First-principles data

DFT (r2SCAN) predicts that cubic Nd3Os4Ge13 in Pm-3n, #223 has an Os–Ge nearest-neighbor distance of 2.50 Å, a nearest-neighbour spacing d(Ge–Ge) of 2.63 Å and a Nd–Os nearest-neighbor distance of 3.23 Å.
DFT (r2SCAN) gives Ni6AlSi in P4/mmm a cell volume per atom of 10.7 Å3/atom.
DFT (r2SCAN) predicts that tetragonal RuOF in P41212, #92 has a number of electrons in occupied 4d states per Ru atom of 6.3, a barycentre of the filled part of the Ru 4d band referenced to the Fermi energy of -2.29 eV, a number of electrons in occupied 2p states per O atom of 4.8, a barycentre of the filled part of the O 2p band referenced to the Fermi energy of -5.58 eV, a number of electrons in occupied 2p states per F atom of 5.6 and a barycentre of the filled part of the F 2p band referenced to the Fermi energy of -7.16 eV.
DFT (r2SCAN) predicts that Li4Ca2MgSi2N6 in C2/m has a Bader volume averaged over Li sites of 3.1 Å³, a Bader volume averaged over Ca sites of 11.5 Å³, a Bader volume averaged over Mg sites of 5.5 Å³, a Bader volume averaged over Si sites of 3.5 Å³ and a Bader volume averaged over N sites of 18.7 Å³.